Calculated properties

At the r2SCAN on r2SCAN+rVV10 geometries level, a free-standing (100) film of 6 cation layers cut from polar orthorhombic (Pca21) ZrO2 (polar axis c, 1×2 cell, bare, doped with 2 Sc for Zr and 1 O vacancy per 51 Å² cell, dopants in the outermost cation layer) (remark: not checked against measurements; the doped film is only metastable) shows a solution energy (taking up bixbyite Sc2O3 and giving off monoclinic ZrO2) of 0.089 eV per Sc and a change on doping in the vacuum-level step (face near the dopants minus far face) of -0.28 eV.
According to r2SCAN on r2SCAN+rVV10 geometries, the 7-cation-layer free-standing (0001) slab of hexagonal wurtzite GaN (P63mc) (2×2 cell, with 3 × (OH⁻ added on the positive face and H⁺ added on the negative face), doped with 1 Sc for Ga per 35 Å² cell, dopants in the outermost cation layer at the polarization's positive face) (remark: not checked against measurements) has a solution energy (taking up rock-salt ScN and giving off wurtzite GaN) of -0.826 eV per Sc.